DFT results

r2SCAN ΔSCF on r2SCAN+rVV10 geometries run on OH-terminated amorphous Al2O3 (7.2 OH nm⁻²), O atom (in CH3O3S; bonded to S; accepting an H bond from O; one of 2 alike) of reacted MeSO3H (split into CH3O3S (on Al) and H (on O)), coverage = 0.90/nm2 (remark: its lab check passed, but had no case like this; one small patch, and a learned potential made the glass; the surface is metastable, as it has a lower form; other products may be lower) finished: binding energy E_b of the oxygen 1s level with respect to the vacuum level of the surface without adsorbates (calibrated to one measured line) = 537.40 eV, XPS chemical shift of O 1s from the substrate component = 1.37 eV, O 1s CLS in the initial-state approximation, relative to the substrate peak = 0.82 eV, relaxation contribution to the O 1s chemical shift with respect to the substrate peak = 0.55 eV
RPBE//r2SCAN+rVV10 run on α-cristobalite SiO2(101) with 4.9 single silanols per nm², etch step (*O)3Zr(OH) + HF(g) → (*O)3ZrF + H2O(g) (HF replacing OH; Zr in place of the reacting Si atom), 1.63 nm² cell (remark: not checked against measurements; a lower adsorbed state, with the proton already passed, may exist) finished: pre-reaction adsorption energy (negative = favorable) = -0.51 eV